Relaxed structures from a DFT study of Pt at the Σ5 (310)[001] symmetric tilt grain boundary in fcc Cu

They can include metastable forms and reference structures, such as a clean host or a free molecule. Learned potentials proposed many of the starting structures, and made any amorphous part.

A periodic cell (Cu159Pt), relaxed in r2SCAN with the first 24 atoms held:
160
Lattice="7.1513 5.6536 0 -7.1513 5.6536 0 0 0 23.2678" pbc="T T T"
Cu 0.894 0.896 0
Cu -4.469 4.713 0
Cu -0.894 4.713 0
Cu 2.682 4.714 0
Cu -2.682 6.549 0
Cu 0.894 6.549 0
Cu 4.47 6.549 0
Cu -0.894 10.367 0
Cu -2.681 3.13 1.147
Cu 0.894 3.131 1.147
Cu -2.682 8.784 1.147
Cu 0.894 8.784 1.147
Cu -0.894 1.404 1.563
Cu -4.469 7.059 1.563
Cu -0.894 7.058 1.563
Cu 2.682 7.058 1.563
Cu -0.894 1.404 21.704
Cu -4.469 7.059 21.704
Cu -0.894 7.058 21.704
Cu 2.682 7.058 21.704
Cu -2.681 3.13 22.12
Cu 0.894 3.131 22.12
Cu -2.682 8.784 22.12
Cu 0.894 8.784 22.12
Cu -6.257 5.357 2.099
Cu -2.681 5.358 2.099
Cu 0.894 5.358 2.099
Cu 4.47 5.357 2.1
Cu -4.47 3.696 2.705
Cu -0.893 3.697 2.705
Cu 2.682 3.697 2.707
Cu -0.893 9.351 2.706
Cu 0.894 1.957 3.29
Cu -2.681 7.611 3.291
Cu 0.894 7.61 3.29
Cu 4.469 7.61 3.289
Cu -4.468 5.934 3.828
Cu -0.894 5.934 3.828
Cu 2.682 5.935 3.828
Cu 6.259 5.935 3.827
Cu -2.681 4.242 4.389
Cu 0.894 4.244 4.391
Cu 4.471 4.243 4.393
Cu 0.895 9.897 4.39
Cu -0.892 2.544 4.97
Cu 2.684 2.544 4.972
Cu -0.893 8.197 4.972
Cu 2.683 8.198 4.971
Cu 0.896 0.846 5.537
Cu -2.681 6.498 5.538
Cu 0.893 6.499 5.537
Cu 4.47 6.5 5.537
Cu -4.466 4.81 6.092
Cu -0.894 4.811 6.093
Cu 2.683 4.812 6.09
Cu -0.891 10.466 6.09
Cu -2.681 3.112 6.659
Cu 0.894 3.112 6.656
Cu -2.68 8.764 6.663
Cu 0.895 8.766 6.656
Cu -0.892 1.414 7.237
Cu -4.463 7.066 7.242
Cu -0.897 7.066 7.243
Cu 2.685 7.068 7.237
Cu -6.249 5.378 7.798
Cu -2.681 5.376 7.805
Cu 0.89 5.378 7.798
Cu 4.472 5.379 7.799
Cu -4.464 3.7 8.342
Cu -0.894 3.7 8.342
Cu 2.687 3.7 8.334
Cu -0.893 9.354 8.334
Cu 0.9 1.96 8.917
Cu -2.679 7.614 8.939
Cu 0.894 7.612 8.918
Cu 4.472 7.618 8.931
Cu -4.472 5.953 9.541
Cu -0.889 5.951 9.541
Cu 2.683 5.951 9.523
Cu 6.264 5.951 9.521
Cu -2.679 4.247 10.078
Cu 0.905 4.25 10.051
Cu 4.473 4.268 10.068
Cu 0.889 9.902 10.051
Cu -0.879 2.515 10.484
Cu 2.674 2.546 10.483
Cu -0.88 8.199 10.483
Cu 2.674 8.169 10.484
Cu 0.888 0.944 11.633
Cu -4.502 4.724 11.632
Cu -0.854 4.723 11.632
Cu 2.68 4.778 11.632
Pt -2.679 6.61 11.635
Cu 0.906 6.597 11.635
Cu 4.473 6.606 11.63
Cu -0.884 10.431 11.631
Cu -0.879 2.517 12.783
Cu 2.674 2.548 12.784
Cu -0.878 8.201 12.784
Cu 2.675 8.171 12.783
Cu -2.678 4.249 13.187
Cu 0.906 4.251 13.214
Cu 4.474 4.268 13.196
Cu 0.89 9.903 13.213
Cu -4.471 5.952 13.725
Cu -0.887 5.952 13.725
Cu 2.683 5.951 13.743
Cu 6.263 5.951 13.742
Cu 0.9 1.96 14.347
Cu -2.678 7.614 14.325
Cu 0.895 7.613 14.347
Cu 4.474 7.619 14.335
Cu -4.464 3.7 14.925
Cu -0.894 3.701 14.924
Cu 2.687 3.702 14.933
Cu -0.894 9.355 14.933
Cu -6.249 5.379 15.467
Cu -2.678 5.376 15.461
Cu 0.891 5.379 15.468
Cu 4.473 5.379 15.466
Cu -0.892 1.414 16.028
Cu -4.462 7.067 16.024
Cu -0.896 7.066 16.024
Cu 2.685 7.068 16.028
Cu -2.679 3.113 16.608
Cu 0.895 3.113 16.61
Cu -2.679 8.764 16.603
Cu 0.897 8.767 16.61
Cu -4.466 4.811 17.174
Cu -0.894 4.811 17.175
Cu 2.683 4.814 17.177
Cu -0.892 10.467 17.176
Cu 0.898 0.846 17.728
Cu -2.68 6.498 17.727
Cu 0.895 6.5 17.729
Cu 4.472 6.5 17.729
Cu -0.893 2.544 18.296
Cu 2.683 2.544 18.295
Cu -0.893 8.198 18.295
Cu 2.683 8.198 18.296
Cu -2.681 4.243 18.877
Cu 0.895 4.244 18.876
Cu 4.471 4.243 18.874
Cu 0.895 9.898 18.876
Cu -4.468 5.934 19.439
Cu -0.894 5.934 19.439
Cu 2.683 5.935 19.44
Cu 6.258 5.935 19.44
Cu 0.895 1.957 19.977
Cu -2.681 7.611 19.976
Cu 0.894 7.61 19.977
Cu 4.471 7.61 19.977
Cu -4.47 3.696 20.562
Cu -0.894 3.696 20.562
Cu 2.682 3.696 20.561
Cu -0.894 9.351 20.562
Cu -6.256 5.358 21.167
Cu -2.681 5.358 21.168
Cu 0.895 5.358 21.167
Cu 4.471 5.357 21.167

A periodic cell (Cu159Pt), relaxed in r2SCAN with the first 24 atoms held:
160
Lattice="7.1513 5.6536 0 -7.1513 5.6536 0 0 0 23.2678" pbc="T T T"
Cu 0.894 0.896 0
Cu -4.469 4.713 0
Cu -0.894 4.713 0
Cu 2.682 4.714 0
Cu -2.682 6.549 0
Cu 0.894 6.549 0
Cu 4.47 6.549 0
Cu -0.894 10.367 0
Cu -2.681 3.13 1.147
Cu 0.894 3.131 1.147
Cu -2.682 8.784 1.147
Cu 0.894 8.784 1.147
Cu -0.894 1.404 1.563
Cu -4.469 7.059 1.563
Cu -0.894 7.058 1.563
Cu 2.682 7.058 1.563
Cu -0.894 1.404 21.704
Cu -4.469 7.059 21.704
Cu -0.894 7.058 21.704
Cu 2.682 7.058 21.704
Cu -2.681 3.13 22.12
Cu 0.894 3.131 22.12
Cu -2.682 8.784 22.12
Cu 0.894 8.784 22.12
Cu -6.256 5.358 2.094
Cu -2.68 5.357 2.097
Cu 0.892 5.357 2.098
Cu 4.468 5.357 2.095
Cu -4.467 3.698 2.702
Cu -0.894 3.695 2.704
Cu 2.679 3.699 2.704
Cu -0.894 9.354 2.7
Cu 0.893 1.955 3.286
Cu -2.682 7.612 3.285
Cu 0.895 7.611 3.285
Cu 4.47 7.609 3.287
Cu -4.466 5.935 3.823
Cu -0.894 5.935 3.826
Cu 2.679 5.934 3.824
Cu 6.258 5.935 3.823
Cu -2.678 4.241 4.388
Cu 0.89 4.241 4.389
Cu 4.466 4.248 4.382
Cu 0.899 9.901 4.381
Cu -0.893 2.54 4.971
Cu 2.681 2.545 4.964
Cu -0.892 8.206 4.958
Cu 2.685 8.199 4.963
Cu 0.899 0.844 5.532
Cu -2.68 6.501 5.529
Cu 0.893 6.5 5.529
Cu 4.466 6.498 5.532
Cu -4.454 4.814 6.088
Cu -0.893 4.806 6.089
Cu 2.67 4.814 6.088
Cu -0.892 10.471 6.079
Cu -2.687 8.778 6.638
Cu 0.902 8.779 6.638
Cu -2.681 3.106 6.657
Cu 0.894 3.105 6.657
Cu -0.892 1.406 7.237
Cu -4.461 7.07 7.233
Cu -0.891 7.091 7.202
Cu 2.678 7.069 7.233
Cu -6.238 5.378 7.79
Cu -2.678 5.376 7.798
Cu 0.892 5.374 7.798
Cu 4.455 5.377 7.791
Cu -4.46 3.702 8.34
Cu -0.892 3.657 8.341
Cu 2.679 3.702 8.341
Cu -0.89 9.38 8.314
Cu 0.913 1.94 8.933
Cu 4.456 7.593 8.933
Cu -2.686 7.673 8.898
Cu 0.907 7.671 8.899
Cu 6.261 5.942 9.505
Cu -4.434 5.957 9.536
Cu 2.653 5.956 9.537
Pt -0.891 5.981 9.598
Cu -2.694 4.194 10.088
Cu 0.911 4.193 10.091
Cu 4.461 4.3 10.068
Cu 0.912 9.953 10.067
Cu -0.891 2.472 10.498
Cu 2.711 2.526 10.496
Cu 2.661 8.18 10.497
Cu -0.888 8.301 10.501
Cu 0.934 0.958 11.638
Cu -4.456 4.764 11.645
Cu 2.677 4.764 11.646
Cu 4.437 6.611 11.643
Cu -0.889 10.48 11.645
Cu -0.892 4.664 11.697
Cu -2.653 6.596 11.671
Cu 0.875 6.593 11.668
Cu -0.89 2.476 12.802
Cu 2.698 2.523 12.792
Cu -0.888 8.197 12.794
Cu 2.672 8.174 12.792
Cu -2.688 4.227 13.23
Cu 0.907 4.228 13.228
Cu 4.475 4.257 13.204
Cu 0.898 9.911 13.205
Cu -4.457 5.948 13.746
Cu -0.89 5.95 13.742
Cu 2.676 5.948 13.747
Cu 6.261 5.935 13.777
Cu -2.672 7.611 14.35
Cu 0.907 1.946 14.355
Cu 0.892 7.61 14.351
Cu 4.465 7.6 14.355
Cu -4.472 3.692 14.939
Cu -0.891 3.69 14.93
Cu 2.69 3.693 14.938
Cu -0.891 9.346 14.943
Cu -6.25 5.369 15.477
Cu -2.677 5.37 15.475
Cu 0.895 5.371 15.475
Cu 4.468 5.369 15.478
Cu -0.891 1.411 16.04
Cu -4.462 7.062 16.038
Cu -0.891 7.06 16.037
Cu 2.681 7.062 16.039
Cu -2.679 3.107 16.615
Cu 0.897 3.107 16.615
Cu -2.678 8.761 16.619
Cu 0.896 8.761 16.619
Cu -4.467 4.807 17.184
Cu -0.892 4.804 17.181
Cu 2.683 4.807 17.184
Cu -0.892 10.463 17.184
Cu 0.897 0.841 17.736
Cu -2.678 6.494 17.735
Cu 0.895 6.494 17.736
Cu 4.471 6.495 17.736
Cu -0.892 2.541 18.303
Cu 2.683 2.541 18.302
Cu -0.892 8.195 18.302
Cu 2.683 8.195 18.303
Cu -2.68 4.239 18.881
Cu 0.895 4.239 18.881
Cu 4.47 4.24 18.883
Cu 0.895 9.894 18.883
Cu -4.468 5.932 19.444
Cu -0.893 5.931 19.443
Cu 2.681 5.931 19.444
Cu 6.258 5.932 19.444
Cu 0.895 1.955 19.981
Cu -2.68 7.608 19.98
Cu 0.894 7.609 19.981
Cu 4.47 7.608 19.98
Cu -4.469 3.696 20.567
Cu -0.894 3.696 20.566
Cu 2.682 3.696 20.566
Cu -0.894 9.349 20.565
Cu -6.256 5.358 21.17
Cu -2.68 5.357 21.17
Cu 0.894 5.357 21.17
Cu 4.47 5.357 21.17

A periodic cell (Cu159Pt), relaxed in r2SCAN with the first 24 atoms held:
160
Lattice="7.1513 5.6536 0 -7.1513 5.6536 0 0 0 23.2678" pbc="T T T"
Cu 0.894 0.896 0
Cu -4.469 4.713 0
Cu -0.894 4.713 0
Cu 2.682 4.714 0
Cu -2.682 6.549 0
Cu 0.894 6.549 0
Cu 4.47 6.549 0
Cu -0.894 10.367 0
Cu -2.681 3.13 1.147
Cu 0.894 3.131 1.147
Cu -2.682 8.784 1.147
Cu 0.894 8.784 1.147
Cu -0.894 1.404 1.563
Cu -4.469 7.059 1.563
Cu -0.894 7.058 1.563
Cu 2.682 7.058 1.563
Cu -0.894 1.404 21.704
Cu -4.469 7.059 21.704
Cu -0.894 7.058 21.704
Cu 2.682 7.058 21.704
Cu -2.681 3.13 22.12
Cu 0.894 3.131 22.12
Cu -2.682 8.784 22.12
Cu 0.894 8.784 22.12
Cu -6.257 5.356 2.096
Cu -2.682 5.355 2.096
Cu 0.894 5.356 2.096
Cu 4.47 5.356 2.098
Cu -4.469 3.694 2.701
Cu -0.894 3.694 2.701
Cu 2.682 3.693 2.703
Cu -0.894 9.347 2.703
Cu 0.893 1.953 3.287
Cu -2.682 7.605 3.286
Cu 0.894 7.606 3.287
Cu 4.47 7.604 3.288
Cu -4.469 5.929 3.823
Cu -0.894 5.929 3.823
Cu 2.682 5.928 3.823
Cu 6.259 5.927 3.823
Cu -2.681 4.236 4.384
Cu 0.893 4.237 4.384
Cu 4.47 4.235 4.386
Cu 0.896 9.89 4.384
Cu -0.895 2.534 4.963
Cu 2.683 2.537 4.966
Cu -0.893 8.19 4.966
Cu 2.686 8.188 4.963
Cu 0.895 0.835 5.529
Cu -2.682 6.491 5.532
Cu 0.892 6.489 5.529
Cu 4.47 6.485 5.535
Cu -4.462 4.799 6.083
Cu -0.899 4.799 6.082
Cu 2.683 4.8 6.082
Cu -0.892 10.453 6.083
Cu 0.889 3.101 6.644
Cu 0.901 8.754 6.645
Cu -2.681 3.098 6.652
Cu -2.682 8.753 6.651
Cu -0.895 1.399 7.229
Cu -4.463 7.055 7.23
Cu -0.896 7.054 7.23
Cu 2.687 7.053 7.228
Cu -6.245 5.361 7.783
Cu -2.681 5.369 7.801
Cu 0.885 5.362 7.782
Cu 4.472 5.366 7.796
Cu -4.455 3.681 8.333
Cu -0.902 3.682 8.332
Cu 2.662 3.676 8.318
Cu -0.869 9.328 8.319
Cu 0.89 1.948 8.904
Cu -2.68 7.592 8.938
Cu 0.904 7.601 8.904
Cu 4.473 7.601 8.929
Cu -4.471 5.938 9.523
Cu -0.888 5.937 9.521
Cu 2.64 5.958 9.519
Cu 6.308 5.957 9.521
Cu 0.874 4.234 10.037
Cu 0.921 9.885 10.038
Cu -2.678 4.246 10.076
Pt 4.473 4.253 10.14
Cu -0.889 2.517 10.49
Cu 2.633 2.495 10.497
Cu -0.841 8.145 10.498
Cu 2.685 8.169 10.492
Cu -4.478 4.762 11.635
Cu -0.877 4.763 11.634
Cu 0.924 0.971 11.661
Cu 2.582 4.79 11.668
Cu -2.679 6.591 11.658
Cu 0.87 6.625 11.666
Cu 4.474 6.595 11.671
Cu -0.785 10.439 11.668
Cu -0.891 2.531 12.789
Cu 2.685 2.548 12.791
Cu -0.889 8.203 12.793
Cu 2.687 8.185 12.79
Cu -2.677 4.258 13.193
Cu 0.87 4.258 13.247
Cu 4.474 4.284 13.158
Cu 0.927 9.911 13.248
Cu -4.452 5.968 13.737
Cu -0.906 5.968 13.738
Cu 2.673 5.962 13.759
Cu 6.272 5.962 13.757
Cu -2.678 7.64 14.345
Cu 4.474 7.616 14.345
Cu 0.902 1.968 14.351
Cu 0.894 7.622 14.352
Cu -4.452 3.705 14.94
Cu -0.905 3.705 14.939
Cu 2.69 3.714 14.931
Cu -0.896 9.368 14.932
Cu -6.245 5.387 15.482
Cu -2.679 5.387 15.469
Cu 0.888 5.386 15.482
Cu 4.473 5.38 15.462
Cu -0.891 1.419 16.036
Cu -4.462 7.078 16.032
Cu -0.896 7.078 16.032
Cu 2.685 7.074 16.036
Cu -2.679 3.116 16.619
Cu 0.896 3.119 16.612
Cu -2.679 8.775 16.616
Cu 0.897 8.773 16.612
Cu -4.465 4.819 17.185
Cu -0.896 4.819 17.184
Cu 2.683 4.818 17.181
Cu -0.892 10.472 17.181
Cu 0.898 0.852 17.734
Cu -2.68 6.505 17.733
Cu 0.894 6.506 17.734
Cu 4.472 6.501 17.732
Cu -0.892 2.549 18.301
Cu 2.682 2.55 18.3
Cu -0.892 8.204 18.3
Cu 2.683 8.203 18.301
Cu -2.681 4.247 18.884
Cu 0.894 4.248 18.88
Cu 4.471 4.247 18.881
Cu 0.895 9.901 18.88
Cu -4.469 5.938 19.444
Cu -0.893 5.938 19.443
Cu 2.682 5.938 19.441
Cu 6.259 5.938 19.442
Cu 0.895 1.96 19.98
Cu -2.681 7.613 19.979
Cu 0.894 7.613 19.979
Cu 4.47 7.612 19.979
Cu -4.47 3.699 20.566
Cu -0.894 3.699 20.566
Cu 2.681 3.699 20.564
Cu -0.894 9.353 20.565
Cu -6.257 5.359 21.17
Cu -2.681 5.359 21.17
Cu 0.895 5.359 21.169
Cu 4.47 5.359 21.168

A periodic cell (Cu159Pt), relaxed in r2SCAN with the first 24 atoms held:
160
Lattice="7.1513 5.6536 0 -7.1513 5.6536 0 0 0 23.2678" pbc="T T T"
Cu 0.894 0.896 0
Cu -4.469 4.713 0
Cu -0.894 4.713 0
Cu 2.682 4.714 0
Cu -2.682 6.549 0
Cu 0.894 6.549 0
Cu 4.47 6.549 0
Cu -0.894 10.367 0
Cu -2.681 3.13 1.147
Cu 0.894 3.131 1.147
Cu -2.682 8.784 1.147
Cu 0.894 8.784 1.147
Cu -0.894 1.404 1.563
Cu -4.469 7.059 1.563
Cu -0.894 7.058 1.563
Cu 2.682 7.058 1.563
Cu -0.894 1.404 21.704
Cu -4.469 7.059 21.704
Cu -0.894 7.058 21.704
Cu 2.682 7.058 21.704
Cu -2.681 3.13 22.12
Cu 0.894 3.131 22.12
Cu -2.682 8.784 22.12
Cu 0.894 8.784 22.12
Cu -6.257 5.356 2.095
Cu -2.682 5.357 2.095
Cu 0.894 5.357 2.095
Cu 4.469 5.356 2.095
Cu -4.469 3.697 2.7
Cu -0.893 3.699 2.697
Cu 2.683 3.697 2.7
Cu -0.893 9.351 2.701
Cu 0.896 1.956 3.281
Cu -2.68 7.609 3.286
Cu 0.893 7.609 3.286
Cu 4.468 7.609 3.281
Cu -4.465 5.933 3.821
Cu -0.893 5.932 3.824
Cu 2.679 5.933 3.821
Cu 6.259 5.934 3.82
Cu -2.679 4.24 4.38
Cu 0.893 4.24 4.38
Cu 4.47 4.242 4.382
Cu 0.896 9.896 4.382
Cu -0.892 2.545 4.954
Cu 2.685 2.543 4.962
Cu -0.892 8.197 4.965
Cu 2.682 8.197 4.962
Cu 0.9 0.846 5.518
Cu -2.677 6.495 5.53
Cu 0.891 6.495 5.53
Cu 4.466 6.499 5.519
Cu -4.46 4.808 6.077
Cu -0.891 4.804 6.085
Cu 2.677 4.809 6.077
Cu -0.892 10.466 6.077
Cu -2.678 3.109 6.644
Cu 0.894 3.109 6.645
Cu -2.682 8.764 6.645
Cu 0.897 8.764 6.646
Cu -0.891 1.423 7.206
Cu -4.46 7.065 7.226
Cu -0.891 7.06 7.23
Cu 2.677 7.064 7.226
Cu -6.241 5.381 7.763
Cu -2.672 5.367 7.795
Cu 0.89 5.367 7.795
Cu 4.458 5.382 7.763
Cu -4.457 3.695 8.322
Cu -0.89 3.69 8.342
Cu 2.676 3.695 8.322
Cu -0.891 9.344 8.31
Cu 0.909 1.962 8.912
Cu -2.672 7.606 8.908
Cu 0.891 7.606 8.91
Cu 4.461 7.616 8.909
Cu 6.261 5.972 9.419
Cu -0.89 5.944 9.534
Cu -4.449 5.954 9.523
Cu 2.669 5.953 9.522
Cu 4.444 4.25 9.985
Cu 0.927 9.901 9.985
Cu -2.684 4.242 10.072
Cu 0.904 4.24 10.072
Cu -0.892 2.504 10.482
Cu 2.705 2.528 10.481
Cu -0.892 8.166 10.477
Cu 2.67 8.18 10.481
Cu 0.976 1.021 11.627
Cu -0.889 4.741 11.632
Cu -4.491 4.755 11.632
Cu 2.712 4.756 11.632
Cu -2.684 6.572 11.636
Cu 0.904 6.571 11.634
Cu 4.397 6.674 11.642
Pt -0.889 10.483 11.632
Cu -0.888 2.506 12.785
Cu 2.701 2.528 12.787
Cu -0.888 8.168 12.791
Cu 2.668 8.183 12.787
Cu -2.683 4.242 13.192
Cu 0.905 4.242 13.192
Cu 4.444 4.248 13.278
Cu 0.929 9.904 13.278
Cu -0.89 5.944 13.732
Cu -4.451 5.953 13.743
Cu 2.668 5.953 13.744
Cu 6.259 5.971 13.847
Cu 0.909 1.963 14.356
Cu -2.671 7.606 14.354
Cu 0.892 7.608 14.358
Cu 4.462 7.618 14.355
Cu -4.457 3.696 14.945
Cu -0.89 3.692 14.924
Cu 2.675 3.696 14.945
Cu -0.89 9.345 14.956
Cu -6.24 5.381 15.502
Cu -2.672 5.368 15.47
Cu 0.89 5.368 15.471
Cu 4.458 5.381 15.502
Cu -4.459 7.065 16.04
Cu -0.891 7.06 16.036
Cu 2.677 7.065 16.041
Cu -0.891 1.423 16.061
Cu -2.677 3.11 16.622
Cu 0.894 3.11 16.622
Cu -2.68 8.764 16.62
Cu 0.898 8.764 16.622
Cu -4.46 4.809 17.191
Cu -0.893 4.805 17.182
Cu 2.676 4.809 17.19
Cu -0.893 10.467 17.19
Cu 0.901 0.846 17.747
Cu -2.676 6.495 17.735
Cu 0.892 6.495 17.736
Cu 4.467 6.5 17.747
Cu -0.893 2.545 18.314
Cu 2.685 2.543 18.305
Cu -0.893 8.197 18.302
Cu 2.682 8.197 18.305
Cu -2.679 4.241 18.888
Cu 0.894 4.241 18.887
Cu 4.47 4.242 18.884
Cu 0.895 9.896 18.884
Cu -4.466 5.933 19.447
Cu -0.893 5.932 19.444
Cu 2.68 5.933 19.446
Cu 6.258 5.934 19.447
Cu 0.897 1.956 19.985
Cu -2.679 7.61 19.981
Cu 0.894 7.61 19.98
Cu 4.469 7.609 19.985
Cu -4.47 3.697 20.568
Cu -0.894 3.699 20.572
Cu 2.682 3.697 20.567
Cu -0.894 9.35 20.566
Cu -6.256 5.357 21.172
Cu -2.681 5.358 21.172
Cu 0.895 5.358 21.172
Cu 4.471 5.357 21.171

A periodic cell (Cu159Pt), relaxed in r2SCAN with the first 24 atoms held:
160
Lattice="7.1513 5.6536 0 -7.1513 5.6536 0 0 0 23.2678" pbc="T T T"
Cu 0.894 0.896 0
Cu -4.469 4.713 0
Cu -0.894 4.713 0
Cu 2.682 4.714 0
Cu -2.682 6.549 0
Cu 0.894 6.549 0
Cu 4.47 6.549 0
Cu -0.894 10.367 0
Cu -2.681 3.13 1.147
Cu 0.894 3.131 1.147
Cu -2.682 8.784 1.147
Cu 0.894 8.784 1.147
Cu -0.894 1.404 1.563
Cu -4.469 7.059 1.563
Cu -0.894 7.058 1.563
Cu 2.682 7.058 1.563
Cu -0.894 1.404 21.704
Cu -4.469 7.059 21.704
Cu -0.894 7.058 21.704
Cu 2.682 7.058 21.704
Cu -2.681 3.13 22.12
Cu 0.894 3.131 22.12
Cu -2.682 8.784 22.12
Cu 0.894 8.784 22.12
Cu -6.256 5.355 2.093
Cu -2.68 5.356 2.097
Cu 0.891 5.356 2.097
Cu 4.468 5.355 2.092
Cu -4.468 3.694 2.7
Cu -0.894 3.693 2.705
Cu 2.68 3.695 2.7
Cu -0.894 9.349 2.702
Cu 0.893 1.952 3.284
Cu -2.682 7.607 3.287
Cu 0.893 7.607 3.287
Cu 4.47 7.605 3.284
Cu -4.467 5.928 3.821
Cu -0.894 5.929 3.827
Cu 2.68 5.928 3.821
Cu 6.257 5.932 3.816
Cu -2.68 4.233 4.385
Cu 0.892 4.233 4.385
Cu 4.466 4.24 4.378
Cu 0.898 9.893 4.377
Cu -0.894 2.533 4.97
Cu 2.68 2.538 4.961
Cu -0.893 8.191 4.962
Cu 2.686 8.191 4.961
Cu 0.9 0.844 5.529
Cu -2.683 6.487 5.529
Cu 0.895 6.486 5.529
Cu 4.464 6.496 5.529
Cu -4.463 4.804 6.085
Cu -0.893 4.794 6.089
Cu 2.677 4.804 6.085
Cu -0.891 10.482 6.05
Cu -2.707 8.753 6.629
Cu 0.92 8.75 6.629
Cu -2.685 3.101 6.658
Cu 0.899 3.102 6.656
Cu -0.891 1.414 7.242
Cu -0.892 7.021 7.223
Cu -4.464 7.065 7.24
Cu 2.679 7.064 7.241
Cu -6.223 5.402 7.795
Cu -2.69 5.361 7.801
Cu 0.904 5.361 7.802
Cu 4.441 5.403 7.795
Cu -4.47 3.692 8.35
Cu -0.891 3.694 8.34
Cu 2.687 3.694 8.348
Pt -0.891 9.348 8.355
Cu 0.899 1.97 8.931
Cu 4.472 7.623 8.932
Cu -2.699 7.579 8.952
Cu 0.913 7.578 8.956
Cu -0.893 5.928 9.529
Cu -4.471 5.951 9.547
Cu 2.688 5.951 9.548
Cu 6.263 5.989 9.568
Cu -2.682 4.259 10.074
Cu 0.9 4.26 10.075
Cu 4.449 4.256 10.113
Cu 0.921 9.907 10.115
Cu -0.89 2.547 10.499
Cu 2.673 2.525 10.504
Cu 2.699 8.179 10.505
Cu -0.894 8.123 10.553
Cu -0.891 4.773 11.645
Cu 0.893 0.943 11.653
Cu -4.454 4.764 11.656
Cu 2.674 4.764 11.656
Cu -2.685 6.599 11.676
Cu 0.901 6.6 11.67
Cu 4.474 6.598 11.655
Cu -0.892 10.409 11.653
Cu -0.891 2.526 12.793
Cu 2.682 2.526 12.799
Cu -0.889 8.183 12.829
Cu 2.688 8.18 12.799
Cu -2.672 4.25 13.218
Cu 0.891 4.249 13.216
Cu 4.469 4.252 13.213
Cu 0.901 9.907 13.212
Cu 6.26 5.95 13.748
Cu -4.465 5.952 13.754
Cu -0.891 5.951 13.755
Cu 2.681 5.952 13.754
Cu 0.896 1.957 14.353
Cu -2.685 7.615 14.361
Cu 0.904 7.616 14.362
Cu 4.474 7.611 14.354
Cu -4.465 3.7 14.94
Cu -0.891 3.696 14.941
Cu 2.681 3.7 14.94
Cu -0.892 9.36 14.949
Cu -6.254 5.375 15.477
Cu -2.678 5.375 15.479
Cu 0.895 5.375 15.478
Cu 4.47 5.375 15.476
Cu -0.892 1.41 16.036
Cu -4.47 7.066 16.041
Cu -0.892 7.069 16.038
Cu 2.686 7.067 16.041
Cu -2.679 3.111 16.619
Cu 0.895 3.111 16.619
Cu -2.682 8.766 16.62
Cu 0.898 8.766 16.62
Cu -4.468 4.81 17.186
Cu -0.893 4.811 17.185
Cu 2.682 4.812 17.185
Cu -0.893 10.467 17.188
Cu 0.896 0.844 17.737
Cu -2.68 6.498 17.737
Cu 0.895 6.498 17.736
Cu 4.472 6.497 17.737
Cu -0.893 2.543 18.303
Cu 2.682 2.544 18.304
Cu -0.894 8.198 18.302
Cu 2.683 8.197 18.304
Cu -2.68 4.242 18.883
Cu 0.895 4.243 18.883
Cu 4.469 4.243 18.884
Cu 0.894 9.896 18.884
Cu -4.469 5.934 19.445
Cu -0.894 5.934 19.444
Cu 2.682 5.934 19.445
Cu 6.257 5.934 19.446
Cu 0.895 1.956 19.981
Cu -2.682 7.61 19.981
Cu 0.894 7.61 19.98
Cu 4.47 7.61 19.981
Cu -4.469 3.697 20.566
Cu -0.894 3.697 20.565
Cu 2.681 3.697 20.566
Cu -0.895 9.351 20.566
Cu -6.256 5.358 21.171
Cu -2.681 5.358 21.171
Cu 0.894 5.358 21.17
Cu 4.469 5.358 21.171
